GeOP4SeSi3 [P1] was studied in MACE-MPA-0 (machine-learned potential), where its cell volume per atom equals 20 Å³/atom.

Within PET-MAD-S 1.6 (machine-learned potential), TaNbAl6 [C2/m] (+3.6% biaxial strain in the (001) plane) is found to have a strain-induced change in total energy of 31.21 meV atom⁻¹ and an average in-plane stress (tensile positive) of 8.327 GPa.

Within PBEsol, GeHfO8Si2 [C2/m] is found to have a static dielectric constant of 18.

Within EAM (force field), Fe [I4/mmm] (+1.2% uniaxial strain along [001]) (remark: doubtful) is found to have a strain-induced change in total energy of 0.286 meV atom⁻¹ and a longitudinal stress in uniaxial tension (+) or compression (−) of 0.667 GPa.

TaNbVN3 [P3m1] was studied in PET-OMAD-S (machine-learned potential) (remark: without LO-TO splitting), where its highest Γ-point phonon frequency equals 628 cm-1.

the Li-Pd-In compound Li2PdIn [F-43m] ([111] axis strained uniaxially by +1.5%) was studied in PBEsol, where its DOS near E_F (about ±0.2 eV) equals 0.370 states/eV per atom, its average band velocity magnitude at E_F equals 8.850 10⁵ m/s, its strain-induced change in total energy equals 0.911 meV atom⁻¹ and its longitudinal stress in uniaxial tension (+) or compression (−) equals 1.459 GPa.

Within PBE, the tantalum tungsten molybdenum arsenide TaWMo2As4 [P-6m2] is found to have a formation enthalpy of 0.5 eV atom⁻¹.

the copper aluminum chromium sulfide CuAlCr4S8 [F-43m] (ε_biax = +1% in the (111) plane) was studied in PBE, where its net magnetic moment μ equals 0.9 μB/atom.

Within PBEsol, the Ag-Pd-Al compound Ag2PdAl [F-43m] (remark: without LO-TO splitting) is found to have a highest Γ-point phonon frequency of 216 cm-1.

Within rVV10, Zr2S3Se [P3m1] (remark: without LO-TO splitting) is found to have a highest Γ-point phonon frequency of 322 cm-1.

VNbO4 [I41md] was studied in PBE+U, where its net magnetic moment μ equals 0.3 μB/atom.

Within PET-OMat-S (machine-learned potential), MgZnO2 [P3m1] (remark: without LO-TO splitting) is found to have a highest Γ-point phonon frequency of 517 cm-1.

As measured, FeSe2 (Pnnm) has a bulk modulus of 114.1 GPa (marcasite, single crystal, 298 K, third-order Birch-Murnaghan fit, K0' fixed at 4.6, single-crystal X-ray diffraction). marcasite-type FeSe2 [Pnnm] was studied in r2SCAN, where its compression modulus equals 126 GPa.

TiNbN2 [R-3m] was studied in PBE, where its formation enthalpy equals -1.4 eV atom⁻¹.

the calcium zirconium nickel boride CaZrNi6B [P4mm] was studied in PET-OMat-S (machine-learned potential) (remark: without LO-TO splitting), where its highest Γ-point phonon frequency equals 483 cm-1.

Mo2SSe2Te [P3m1] (+1.5% biaxial strain in the (0001) plane) was studied in LDA, where its effective mass of electrons equals 0.65 m0.